- 2H-gallium phosphide: PBEsol Hill shear modulus 52.32 GPa, Hill-averaged Young's modulus 130.3 GPa, C11 161.6 GPa, C12 54.07 GPa, C13 36.37 GPa; vs lab value: GaP (F-43m): shear modulus = 56 GPa (polycrystal, 298 K); GaP (zincblende, F-43m): Young's modulus = 142.9 GPa (isotropic polycrystal average)
- orthorhombic ordered InP₀.₂₅As₀.₇₅ in Pmm2, No. 25, +3.6% (001) biaxial strain: LDA average in-plane stress (σxx + σyy)/2 (tensile > 0) 2.569 GPa
- trigonal ordered PtS₀.₅Se₁.₅ in P3m1, No. 156: PET-OMAD-S (machine-learned potential) (remark: doubtful: it includes the strain energy of another functional's geometry) ΔEf -0.41 eV atom⁻¹
- hexagonal LiCNS in P6₃mc, No. 186: PBE volume 21.4 Å³ per atom